DFT results

formula; symmetry; case; functional; theoretical minimum direct band gap [eV]
cubic PbZrO3; -; -; DFT (PBEsol); 2.319
SnHfO4; P-421m, no. 113; +1.5% [110] uniaxial strain; r2SCAN+rVV10; 3.187
ordered In0.75Al0.25P0.5As0.5; Cm, no. 8; (100) plane strained biaxially by +3%; HSE06@PBE; 0.931
Ga4Al2PAs5; Cm; +3% biaxial strain in the (100) plane; DFT (PBEsol); 0.435